DFT results

MACE-MPA-0 (machine-learned potential) gives ordered ZrAuGa₀.₅Al₀.₅ [P6̄m2] a C44 of 67.87 GPa, an isotropic Poisson ratio (VRH) of 0.287, a longitudinal acoustic velocity (polycrystalline average) of 4.522 km s⁻¹, a polycrystalline shear wave velocity of 2.473 km s⁻¹ and an elastic-constant Debye temperature TD of 310.6 K.
r²SCAN+SOC gives Hf5TiS6 [P-62m] a N(E) within ~0.4 eV of EF of 0.133 states/eV per atom.